Computed values

crystal  space group  system  lab value  theory  remark  result
monoclinic Ta3WC4  No. 12  -  -  r2SCAN  -  electronic DOS in a window of about ±0.2 eV centered on the Fermi energy 0.295 states/eV per atom
trigonal MnCoAsCl  No. 156  at 4 GPa  -  optB86b-vdW  -  electronic DOS in a window of about ±0.2 eV centered on the Fermi energy 0.648 states/eV per atom; mean carrier speed at the Fermi energy 2.281 10⁵ m/s; spin polarization near EF -22.08 %; largest on-site spin moment 2.667 μ_B
tetragonal LaRh2As2  No. 129  +1.5% biaxial strain in the (001) plane, other dimensions held  -  LAK  -  electronic DOS in a window of about ±0.2 eV centered on the Fermi energy 0.679 states/eV per atom
trigonal Ni2CuInBi  No. 156  on the lattice of Ni2AuInBi  -  PBE  -  electronic DOS in a window of about ±0.2 eV centered on the Fermi energy 0.375 states/eV per atom
tetragonal Ba2TiTaO6  No. 123  -0.75% biaxial strain in the (001) plane  -  PBE  -  electronic DOS in a window of about ±0.2 eV centered on the Fermi energy 0.233 states/eV per atom; total energy per atom referenced to zero strain 1.891 meV atom⁻¹; average of the two in-plane principal stresses (tension taken as positive) -2.739 GPa
tetragonal IrCo4  No. 139  -  -  PBE  -  electronic DOS in a window of about ±0.2 eV centered on the Fermi energy 1.323 states/eV per atom; spin polarization near EF -31.88 %; largest on-site spin moment 1.663 μ_B
trigonal Pb3SiGe4  No. 156  -  -  PBEsol  -  electronic DOS in a window of about ±0.2 eV centered on the Fermi energy 0.157 states/eV per atom
Mo2PTe2  R-3m  -  -  vdW-DF-cx  -  electronic DOS in a window of about ±0.2 eV centered on the Fermi energy 1.047 states/eV per atom; spin polarization near EF 16.76 %; largest on-site spin moment 0.153 μ_B
L12 NiPt3  Pm-3m  -  -  r2SCAN  -  electronic DOS in a window of about ±0.2 eV centered on the Fermi energy 1.329 states/eV per atom; spin polarization near EF -46.24 %; largest on-site spin moment 1.019 μ_B
trigonal Pt2SSeTe2  No. 156  -  -  PBE+D3(BJ)  -  electronic DOS in a window of about ±0.2 eV centered on the Fermi energy 0.496 states/eV per atom
orthorhombic Co4Ni3Cu  No. 47  +1.5% uniaxial strain along [010]  -  LDA  -  electronic DOS in a window of about ±0.2 eV centered on the Fermi energy 1.189 states/eV per atom; spin polarization near EF -71.18 %; largest on-site spin moment 1.636 μ_B; total energy per atom referenced to zero strain 1.409 meV atom⁻¹; stress along the uniaxial loading direction (positive for tension) 3.252 GPa
cubic Ag3Pt  No. 221  +0.75% biaxial strain in the (001) plane  -  PW91  -  electronic DOS in a window of about ±0.2 eV centered on the Fermi energy 0.280 states/eV per atom; mean carrier speed at the Fermi energy 8.634 10⁵ m/s; total energy per atom referenced to zero strain 0.288 meV atom⁻¹; average of the two in-plane principal stresses (tension taken as positive) 0.493 GPa
hexagonal TiMoS4  No. 187  on the lattice of WMoS4  -  r2SCAN+D3(BJ)  doubtful  electronic DOS in a window of about ±0.2 eV centered on the Fermi energy 0.115 states/eV per atom
orthorhombic Sn2GeSi  No. 25  +1.5% biaxial strain in the (001) plane, other dimensions held  -  PBEsol  -  electronic DOS in a window of about ±0.2 eV centered on the Fermi energy 0.071 states/eV per atom; total energy per atom referenced to zero strain 4.389 meV atom⁻¹; average of the two in-plane principal stresses (tension taken as positive) 1.793 GPa
rhombohedral NbMoCN  No. 160  -2% biaxial strain in the (0001) plane  -  LDA  -  electronic DOS in a window of about ±0.2 eV centered on the Fermi energy 0.363 states/eV per atom; mean carrier speed at the Fermi energy 5.476 10⁵ m/s
Hf3Ge2  P4/mbm  +3.6% uniaxial strain along [110]  -  TPSS  -  electronic DOS in a window of about ±0.2 eV centered on the Fermi energy 0.685 states/eV per atom
Cd3In  Pm-3m  -  -  r2SCAN  -  electronic DOS in a window of about ±0.2 eV centered on the Fermi energy 0.325 states/eV per atom; mean carrier speed at the Fermi energy 14.76 10⁵ m/s
Ni3Ga2Sn2  Cm  +2% uniaxial strain along [100], other dimensions held  -  PW91  -  electronic DOS in a window of about ±0.2 eV centered on the Fermi energy 0.485 states/eV per atom
orthorhombic NbWCN  No. 25  -  -  LDA  -  electronic DOS in a window of about ±0.2 eV centered on the Fermi energy 0.119 states/eV per atom
VAsBr  -  atomically thin sheet, on the lattice of TaAsBr  -  PBEsol  -  electronic DOS in a window of about ±0.2 eV centered on the Fermi energy 0.888 states/eV per atom; spin polarization near EF -33.55 %; largest on-site spin moment 0.362 μ_B
PdPt2NiSi4  Pm  on the lattice of CoPt2NiSi4  -  PBEsol  -  electronic DOS in a window of about ±0.2 eV centered on the Fermi energy 0.269 states/eV per atom
Y3Sc3FeSb2  Amm2  -1% uniaxial strain along [010]  -  BLYP  -  electronic DOS in a window of about ±0.2 eV centered on the Fermi energy 1.087 states/eV per atom
rhombohedral Sn3Si5  No. 160  -  -  PBEsol  doubtful  electronic DOS in a window of about ±0.2 eV centered on the Fermi energy 0.040 states/eV per atom
fcc Pd  -  -  shear modulus = 48 GPa (fcc, 293 K), Young's modulus = 117 GPa (fcc), C11 = 234.1 GPa (0 K, adiabatic), C12 = 176 GPa (cubic, single crystal, 298 K, adiabatic)  optB88-vdW  -  electronic DOS in a window of about ±0.2 eV centered on the Fermi energy 2.231 states/eV per atom; mean carrier speed at the Fermi energy 2.759 10⁵ m/s; G_VRH 45.35 GPa; E_VRH 125.0 GPa; elastic stiffness c11 202.3 GPa; elastic stiffness c12 154.1 GPa
Cu2ZnSnO4  P4mm  at 3 GPa  -  LDA  -  electronic DOS in a window of about ±0.2 eV centered on the Fermi energy 0.299 states/eV per atom
monoclinic Co3CuTe4  No. 10  -  -  PBE  -  electronic DOS in a window of about ±0.2 eV centered on the Fermi energy 0.747 states/eV per atom; spin polarization near EF -24.18 %; largest on-site spin moment 0.660 μ_B
tetragonal Bi3InN4  No. 139  -  -  PBEsol  -  electronic DOS in a window of about ±0.2 eV centered on the Fermi energy 0.100 states/eV per atom
orthorhombic MnFe2Ni5  No. 21  -  -  LDA  -  electronic DOS in a window of about ±0.2 eV centered on the Fermi energy 1.100 states/eV per atom; spin polarization near EF -20.91 %; largest on-site spin moment 2.588 μ_B
trigonal Cu2PbSnS5  No. 156  -  -  rev-vdW-DF2  -  electronic DOS in a window of about ±0.2 eV centered on the Fermi energy 0.703 states/eV per atom
hexagonal SrGe2  No. 191  -  -  PBE  -  electronic DOS in a window of about ±0.2 eV centered on the Fermi energy 0.424 states/eV per atom; mean carrier speed at the Fermi energy 6.975 10⁵ m/s
tetragonal TaNbRu6  No. 123  -0.8% biaxial strain in the (001) plane  -  LAK  -  electronic DOS in a window of about ±0.2 eV centered on the Fermi energy 1.004 states/eV per atom
B2 ScPt  Pm-3m  -  -  MS2  doubtful  electronic DOS in a window of about ±0.2 eV centered on the Fermi energy 0.492 states/eV per atom; mean carrier speed at the Fermi energy 8.771 10⁵ m/s